DFT results

According to r2SCAN, La₃RhSn (Pnma) has a ρλ along the worst axis of 96.4 ×10⁻¹⁶ Ω m².

At the r²SCAN+rVV10 level, Ba4ZnGa (P4/mmm) shows a wavelength of the dip in reflectivity of 690 nm and a reflectance at the dip minimum of 54 %.